Calculated properties

formula, symmetry, case, theory, surface energy [J/m2]
Sr3WO6, P21/c, (100) surface, r2SCAN meta-GGA, 0.96
Ga4GeN5, I-4, (312) surface, r²SCAN+rVV10, 1.14
CdTiO3, R3c, (02-21) surface plane, r2SCAN meta-GGA, 1.23
SrGe8O2, P-3m1, (10-10) surface plane, r2SCAN meta-GGA, 1.03